{"compound": "cubic SrSnO3", "space_group": "Pm-3m", "method": "DFT-PBEsol", "remark": "without LO-TO splitting", "top zone-centre optical mode [cm^-1]": 691}
{"compound": "Cr2 Mo5", "space_group": "Fmmm", "system": "-1% biaxial strain in the (001) plane", "method": "MACE-MPA-0 (machine-learned potential)", "volume per atom [Å³ per atom]": 14.6}